| Formula | Symmetry | Functional | Remark | Mixing enthalpy with respect to C2/m HgBi₂F₈ and C2/m HgSb₂F₈ [meV per atom] |
|---|---|---|---|---|
| HgBiSbF8 | Cm | HSE06 hybrid DFT | doubtful: it includes the strain energy of another functional's geometry | 6.920 |